Calculated properties

formula	space group	method	result
blue bronze K₃Mo₁₀O₃₀	-	r2SCAN+rVV10	net moment 0.00 μB/atom
ordered Ca₃W₀.₅Mo₀.₅O₆	No. 146	DFT-r2SCAN	density 4.45 g/cm³; energy above competing phases 29 meV/atom; cohesive energy 5.98 eV/atom
GaTiTaO6	P42nm	DFT-HSE06	volume 10.6 Å³/atom
NiMnF₆	No. 225	r2SCAN+U	energy of formation -2.43 eV/atom